First-principles data

compound  space group  case  theory  remark  result
cubic strontium zirconium aluminum oxide Sr2ZrAlO6  Fm-3m, #225  Zr_Sr^{×}, supercell of 30 atoms  PBEsol  -  D(E) averaged from about 0.4 eV below to about 0.4 eV above EF 0.414 states/eV per atom
monoclinic Ti4TaAl5 intermetallic  P2/m, #10  (110)-oriented surface, 7.7 Å slab  r2SCAN+SOC  -  E_surf 2.20 J/m2
rhombohedral magnesium nickel phosphide MgNi4P2  R-3m, #166  (10-11)-oriented surface, 9.7 Å slab  r²SCAN  -  D(E) averaged from about 0.2 eV below to about 0.2 eV above EF 0.563 states/eV per atom
IrRh2In4  R-3m  -  MACE-MPA-0 (machine-learned potential)  -  cell volume per atom 18.9 Å^3/atom
3R-MoS2  R3m, #160  Si_Mo, 1 of 12 replaced  optB88-vdW  doubtful: it includes the strain energy of another functional's geometry  substitution energy E_sub 4.21 eV
trigonal Zn4Cd2S3Te3  P3m1, #156  -  r2SCAN0  -  calculated widest gap in the density of states around EF 1.719 eV; calculated gap between the highest occupied and lowest unoccupied levels 1.719 eV
tetragonal lanthanum vanadium nickel phosphide LaVNiP2  I-4m2, #119  v_La^{×}, pure-element reservoirs, 25-atom supercell  r²SCAN  doubtful: it includes the strain energy of another functional's geometry  E_f 3.36 eV
PdSnS4  C2/m  Br substituting for S (next to 1 Pd and 2 Sn), 1 in 36  r2SCAN+rVV10  -  total spin magnetic moment of the cell 1 μ_B; maximum atom-resolved spin moment 0.383 μ_B
tetragonal yttrium scandium indium nitride Y2Sc5InN8  P4/mmm, #123  V_Y^{×} (site 2 of 2), pure-element reservoirs, 32-atom supercell  LDA  doubtful: it includes the strain energy of another functional's geometry  E_f 9.68 eV
tetragonal V3Mo2Rh intermetallic  P4/mmm, #123  (101)-oriented surface, 11.5 Å slab  LDA  doubtful: it includes the strain energy of another functional's geometry  E_surf 3.30 J/m2
GaInSeTe  -  Pb_In in a sheet, 1 of 9 replaced  PET-OMat-S (machine-learned potential)  -  substitution energy E_sub 0.73 eV
Pd7In  Fm-3m  Ga substituting for In, 1 in 4  r2SCAN+SOC  -  substitution energy E_sub 0.05 eV
rhombohedral Co3NiAl3 intermetallic  R3m, #160  (11-20)-oriented surface, 4.0 Å slab  r²SCAN  -  D(E) averaged from about 0.2 eV below to about 0.2 eV above EF 0.573 states/eV per atom; spin polarization P close to the Fermi level -22.48 %; maximum atom-resolved spin moment 1.971 μ_B
rhombohedral cobalt nickel oxide Co3NiO8  R-3m, #166  V_O^{×} (next to 2 Co and 1 Ni), supercell of 24 atoms  r2SCAN+rVV10  doubtful: the cells may differ in a second way, such as a distortion that only some of them made, so their differences needn't come from the stated change  largest displacement of a host atom 0.100 Å
monoclinic MgY2Ni9 intermetallic  C2/m, #12  Hf_Y, 1 of 6 replaced  PBEsol  -  D(E) averaged from about 0.4 eV below to about 0.4 eV above EF 0.984 states/eV per atom; spin polarization P close to the Fermi level -18.18 %; total spin magnetic moment of the cell 5.057 μ_B; maximum atom-resolved spin moment 0.307 μ_B
monoclinic Sn3TiS6Se2  C2, #5  Sn_Se^{×}, pure-element reservoirs, 24-atom supercell  SevenNet-0 (machine-learned potential)  -  E_f 0.33 eV